Computed values

amorphous In-Zn oxide (In:Zn = 2:1), In atom (neighbours O at 2.05, 2.13, 2.13, 2.13 and 2.20 Å; nearest metal In at 3.24 Å; 4.84 Å from the defect) at an O vacancy (charge +1; the missing O was bonded to 3 In and 1 Zn; nearest metals In at 1.8 Å, In at 2.2 Å, Zn at 2.2 Å, In at 2.8 Å and In at 3.6 Å) by LAK on r²SCAN geometries (remark: not checked against measurements; a learned potential made the glass; it may ionize in a larger cell; the isotropic part lacks core polarization; this form is never the stable one in HSE06) => isotropic hyperfine constant A_iso of ¹¹⁵In 84.0 MHz, smallest-magnitude eigenvalue of the In-115 hyperfine matrix 81.0 MHz, principal hyperfine parameter Aii of ¹¹⁵In (second largest in magnitude) 82.0 MHz, A_max(¹¹⁵In) (hyperfine principal value of largest magnitude) 89.0 MHz
In-Ga-Zn oxide (amorphous, 3:1:1 metal atomic ratio), In atom (neighbours O at 1.97, 2.04, 2.09 and 2.10 Å; nearest metal In at 3.06 Å; 2.56 Å from the defect) at an O vacancy (charge +1; the missing O was bonded to 4 In; nearest metals In at 2.1 Å, In at 2.2 Å, In at 2.6 Å, In at 2.6 Å and In at 3.7 Å) by LAK on r²SCAN geometries (remark: not checked against measurements; a learned potential made the glass; it may ionize in a larger cell; the isotropic part lacks core polarization; this form is never the stable one in HSE06) => isotropic hyperfine constant A_iso of ¹¹⁵In 92.0 MHz, smallest-magnitude eigenvalue of the In-115 hyperfine matrix 91.0 MHz, principal hyperfine parameter Aii of ¹¹⁵In (second largest in magnitude) 92.0 MHz, A_max(¹¹⁵In) (hyperfine principal value of largest magnitude) 94.0 MHz
amorphous InGaZnO4 of low density (4.75 g/cm³), In atom (neighbours O at 2.11, 2.12, 2.14, 2.14 and 2.36 Å; nearest metal Ga at 3.03 Å; 5.39 Å from the defect) at an O vacancy holding one H (charge 0; as H on metal; the missing O was bonded to 1 In, 1 Ga and 1 Zn; nearest metals Zn at 1.7 Å, Ga at 1.9 Å, In at 2.8 Å, Ga at 3.2 Å and Zn at 3.7 Å) by HSE06 on r²SCAN geometries (remark: not checked against measurements; a learned potential made the glass; it may ionize in a larger cell; this method's Ga and In couplings were 30 to 70% too small in two measured radicals; the isotropic part lacks core polarization; this form is never the stable one in HSE06) => isotropic hyperfine constant A_iso of ¹¹⁵In 363 MHz, smallest-magnitude eigenvalue of the In-115 hyperfine matrix 356 MHz, principal hyperfine parameter Aii of ¹¹⁵In (second largest in magnitude) 356 MHz, A_max(¹¹⁵In) (hyperfine principal value of largest magnitude) 377 MHz
In-Ga-Zn oxide (amorphous, 2:1:2 metal atomic ratio), In atom (neighbours O at 2.07, 2.09, 2.14, 2.25 and 2.29 Å; nearest metal Ga at 3.02 Å; 5.42 Å from the defect) at an O vacancy (charge +1; the missing O was bonded to 2 In, 1 Ga and 1 Zn; nearest metals Ga at 1.8 Å, Zn at 1.9 Å, In at 2.7 Å, In at 2.7 Å and Zn at 3.3 Å) by HSE06 on r²SCAN geometries (remark: not checked against measurements; a learned potential made the glass; this method's Ga and In couplings were 30 to 70% too small in two measured radicals; the isotropic part lacks core polarization; this form is never the stable one in HSE06) => isotropic hyperfine constant A_iso of ¹¹⁵In 33.1 MHz, smallest-magnitude eigenvalue of the In-115 hyperfine matrix 32.5 MHz, principal hyperfine parameter Aii of ¹¹⁵In (second largest in magnitude) 33.0 MHz, A_max(¹¹⁵In) (hyperfine principal value of largest magnitude) 34.0 MHz